{"compound": "AgZn4", "space_group": "I4/mmm, #139", "method": "GGA-PBEsol", "near-Fermi-level density of states (DOS, window half-width ≈ 0.2 eV) [states/eV per atom]": 0.255}
{"compound": "LaNiO3 (11-20)", "space_group": "R-3c, #167", "system": "10.8 Å thick film", "method": "AM05", "near-Fermi-level density of states (DOS, window half-width ≈ 0.2 eV) [states/eV per atom]": 0.613}
{"compound": "Ir3CuZn4", "space_group": "I4/mmm", "system": "(100) surface, 4.2 Å film", "method": "SG4", "near-Fermi-level density of states (DOS, window half-width ≈ 0.2 eV) [states/eV per atom]": 0.841}
{"compound": "VMo", "space_group": "Pmmn", "method": "GGA-PBEsol", "near-Fermi-level density of states (DOS, window half-width ≈ 0.2 eV) [states/eV per atom]": 0.802}
{"compound": "Sc3Zr", "space_group": "P-6m2", "method": "rev-vdW-DF2", "near-Fermi-level density of states (DOS, window half-width ≈ 0.2 eV) [states/eV per atom]": 1.939, "average v_F [10⁵ m/s]": 1.968}
{"compound": "Y2CuTe", "system": "(010)-oriented film, film thickness ~11 Å, plane indexed on the ordered lattice, Se replacing the outermost Te atoms", "method": "r²SCAN", "near-Fermi-level density of states (DOS, window half-width ≈ 0.2 eV) [states/eV per atom]": 0.641}
{"compound": "HfNb6Mo2", "system": "(001)-oriented film, film thickness ~9 Å, plane indexed on the ordered lattice, V replacing the outermost Nb atoms", "method": "MS-B86bl", "near-Fermi-level density of states (DOS, window half-width ≈ 0.2 eV) [states/eV per atom]": 1.158}
{"compound": "YPdAs2", "space_group": "P4/nmm, #129", "method": "HSE", "near-Fermi-level density of states (DOS, window half-width ≈ 0.2 eV) [states/eV per atom]": 0.567}
{"compound": "Mg6Si2N", "space_group": "Fm-3m", "method": "r²SCAN", "near-Fermi-level density of states (DOS, window half-width ≈ 0.2 eV) [states/eV per atom]": 0.405}
{"compound": "Mg2NiAg (110)", "space_group": "P4/mmm, #123", "system": "6.5 Å thick film", "method": "r²SCAN", "remark": "doubtful", "near-Fermi-level density of states (DOS, window half-width ≈ 0.2 eV) [states/eV per atom]": 0.453}
{"compound": "YAuCuSi2 (100)", "space_group": "I-4m2, #119", "system": "6.1 Å thick film", "method": "HSE", "remark": "doubtful", "near-Fermi-level density of states (DOS, window half-width ≈ 0.2 eV) [states/eV per atom]": 0.351}
{"compound": "W5Ag3", "space_group": "Immm, #71", "method": "GGA-PBEsol", "near-Fermi-level density of states (DOS, window half-width ≈ 0.2 eV) [states/eV per atom]": 0.651, "shear modulus (VRH average) [GPa]": 70.58, "isotropic Young's modulus in the Voigt–Reuss–Hill (VRH) scheme [GPa]": 192.7, "isotropic Poisson ratio (VRH)": 0.365, "longitudinal sound speed in the polycrystalline material [km/s]": 4.525, "isotropic aggregate V_S [km/s]": 2.087}